{"compound": "layered perovskite Li2O7SrTa2", "space_group": "#63", "method": "DFT (r2SCAN)", "rms displacement along one axis at 0 K (Li) [Å]": 0.089, "rms displacement along one axis at 0 K (Sr) [Å]": 0.040, "rms displacement along one axis at 0 K (Ta) [Å]": 0.027, "rms displacement along one axis at 0 K (O) [Å]": 0.058}
{"compound": "Bi10Te3", "space_group": "#166", "method": "r²SCAN+rVV10", "rms displacement along one axis at 0 K (Bi) [Å]": 0.039, "rms displacement along one axis at 0 K (Te) [Å]": 0.041}
{"compound": "CuO6PtTe", "space_group": "#15", "method": "DFT (r2SCAN)", "rms displacement along one axis at 0 K (Cu) [Å]": 0.043, "rms displacement along one axis at 0 K (Pt) [Å]": 0.026, "rms displacement along one axis at 0 K (Te) [Å]": 0.028, "rms displacement along one axis at 0 K (O) [Å]": 0.052}
{"compound": "NiPtGeO6", "space_group": "P-31c", "method": "r²SCAN+U", "rms displacement along one axis at 0 K (Ni) [Å]": 0.039, "rms displacement along one axis at 0 K (Pt) [Å]": 0.025, "rms displacement along one axis at 0 K (Ge) [Å]": 0.035, "rms displacement along one axis at 0 K (O) [Å]": 0.052}
{"compound": "nickel(II) metavanadate", "space_group": "#15", "method": "r²SCAN+U", "rms displacement along one axis at 0 K (Ni) [Å]": 0.042, "rms displacement along one axis at 0 K (V) [Å]": 0.041, "rms displacement along one axis at 0 K (O) [Å]": 0.064}
{"compound": "K2SnSe3", "space_group": "P-1", "method": "r²SCAN+rVV10", "rms displacement along one axis at 0 K (K) [Å]": 0.070, "rms displacement along one axis at 0 K (Sn) [Å]": 0.042, "rms displacement along one axis at 0 K (Se) [Å]": 0.053}
{"compound": "CaO8SnV2", "space_group": "#12", "method": "DFT (r2SCAN)", "rms displacement along one axis at 0 K (Ca) [Å]": 0.054, "rms displacement along one axis at 0 K (Sn) [Å]": 0.033, "rms displacement along one axis at 0 K (V) [Å]": 0.039, "rms displacement along one axis at 0 K (O) [Å]": 0.061}
{"compound": "Sr2Cu3O4Br2", "space_group": "I4/mmm", "method": "DFT (r2SCAN)", "rms displacement along one axis at 0 K (Sr) [Å]": 0.042, "rms displacement along one axis at 0 K (Cu) [Å]": 0.042, "rms displacement along one axis at 0 K (O) [Å]": 0.061, "rms displacement along one axis at 0 K (Br) [Å]": 0.050}
{"compound": "Ba3MnSb2O9", "space_group": "C2/c", "method": "r²SCAN+U", "rms displacement along one axis at 0 K (Ba) [Å]": 0.038, "rms displacement along one axis at 0 K (Mn) [Å]": 0.041, "rms displacement along one axis at 0 K (Sb) [Å]": 0.030, "rms displacement along one axis at 0 K (O) [Å]": 0.063}
{"compound": "ScAu3", "space_group": "Pmmn", "method": "DFT (r2SCAN)", "rms displacement along one axis at 0 K (Sc) [Å]": 0.046, "rms displacement along one axis at 0 K (Au) [Å]": 0.034}
{"compound": "Sr5CaTe6", "space_group": "C2/m", "method": "r²SCAN+rVV10", "rms displacement along one axis at 0 K (Sr) [Å]": 0.045, "rms displacement along one axis at 0 K (Ca) [Å]": 0.057, "rms displacement along one axis at 0 K (Te) [Å]": 0.041}
{"compound": "F6PdSr2", "space_group": "#64", "method": "DFT (r2SCAN)", "rms displacement along one axis at 0 K (Sr) [Å]": 0.040, "rms displacement along one axis at 0 K (Pd) [Å]": 0.037, "rms displacement along one axis at 0 K (F) [Å]": 0.065}
{"compound": "Y2Bi4S9", "space_group": "P-3c1", "method": "r²SCAN+rVV10", "rms displacement along one axis at 0 K (Y) [Å]": 0.042, "rms displacement along one axis at 0 K (Bi) [Å]": 0.037, "rms displacement along one axis at 0 K (S) [Å]": 0.057}
{"compound": "AgCrHfS4", "space_group": "Imma", "method": "DFT (r2SCAN)", "rms displacement along one axis at 0 K (Ag) [Å]": 0.046, "rms displacement along one axis at 0 K (Cr) [Å]": 0.043, "rms displacement along one axis at 0 K (Hf) [Å]": 0.037, "rms displacement along one axis at 0 K (S) [Å]": 0.049}
{"compound": "Lu2O5Zr", "space_group": "#63", "method": "DFT (r2SCAN)", "rms displacement along one axis at 0 K (Lu) [Å]": 0.029, "rms displacement along one axis at 0 K (Zr) [Å]": 0.032, "rms displacement along one axis at 0 K (O) [Å]": 0.056}
{"compound": "CaAg2Te2", "space_group": "P-3m1", "method": "r²SCAN+rVV10", "rms displacement along one axis at 0 K (Ag) [Å]": 0.054, "rms displacement along one axis at 0 K (Ca) [Å]": 0.057, "rms displacement along one axis at 0 K (Te) [Å]": 0.042}
{"compound": "TlBi2Cl7", "space_group": "P-1", "method": "r²SCAN+rVV10", "rms displacement along one axis at 0 K (Tl) [Å]": 0.054, "rms displacement along one axis at 0 K (Bi) [Å]": 0.039, "rms displacement along one axis at 0 K (Cl) [Å]": 0.067}
{"compound": "Ca4P8Sr", "space_group": "#12", "method": "DFT (r2SCAN)", "rms displacement along one axis at 0 K (Sr) [Å]": 0.044, "rms displacement along one axis at 0 K (Ca) [Å]": 0.053, "rms displacement along one axis at 0 K (P) [Å]": 0.050}
{"compound": "YAgO2", "space_group": "P63/mmc", "method": "DFT (r2SCAN)", "rms displacement along one axis at 0 K (Ag) [Å]": 0.049, "rms displacement along one axis at 0 K (Y) [Å]": 0.037, "rms displacement along one axis at 0 K (O) [Å]": 0.055}
{"compound": "ordered In0.875Al0.125Sb", "space_group": "#216", "method": "r²SCAN+rVV10", "rms displacement along one axis at 0 K (In) [Å]": 0.044, "rms displacement along one axis at 0 K (Al) [Å]": 0.056, "rms displacement along one axis at 0 K (Sb) [Å]": 0.041}
{"compound": "AsTiZr", "space_group": "#139", "method": "DFT (r2SCAN)", "rms displacement along one axis at 0 K (Zr) [Å]": 0.034, "rms displacement along one axis at 0 K (Ti) [Å]": 0.041, "rms displacement along one axis at 0 K (As) [Å]": 0.036}
{"compound": "τ-B6Co21Mo2", "method": "DFT (r2SCAN)", "rms displacement along one axis at 0 K (Mo) [Å]": 0.033, "rms displacement along one axis at 0 K (Co) [Å]": 0.037, "rms displacement along one axis at 0 K (B) [Å]": 0.057}
{"compound": "SrPo", "space_group": "Fm-3m", "method": "r²SCAN+rVV10", "rms displacement along one axis at 0 K (Sr) [Å]": 0.047, "rms displacement along one axis at 0 K (Po) [Å]": 0.038}
{"compound": "Zn2FeAl3O8", "space_group": "R-3m", "method": "r²SCAN+U", "rms displacement along one axis at 0 K (Zn) [Å]": 0.039, "rms displacement along one axis at 0 K (Fe) [Å]": 0.037, "rms displacement along one axis at 0 K (Al) [Å]": 0.042, "rms displacement along one axis at 0 K (O) [Å]": 0.049}